Calculated properties

[r2SCAN+rVV10 with HSE06 band edges] In4Se3 (Pnnm), F on Se's site, site 4g at 0.34 0.42 0, in the growth that favours it most: formation energy for E_F in the middle of the band gap = 0.52 eV
[r2SCAN with HSE06 band edges] Br3Cu3P4S3 (No. 62), Te atom occupying a Br lattice site (Te(Br)), defect on 8d at 0.2, 0.05, 0.84, atomic chemical potentials from the phases the material would decompose to: formation energy for E_F in the middle of the band gap = 1.02 eV
[r2SCAN with HSE06 band edges] AgCuAl2S4 (I-42m), Cu on Ag's site, in the growth that favours it most: formation energy for E_F in the middle of the band gap = -0.09 eV
[r2SCAN+rVV10 with HSE06 band edges] ordered CdSnAs0.5P1.5 (No. 5), O atom occupying a P lattice site (O(P)), 2b position, fractional coordinates 0, 0.75, 0.5, optimal growth conditions for forming the defect (remark: further charges may be stable): formation energy for E_F in the middle of the band gap = 1.65 eV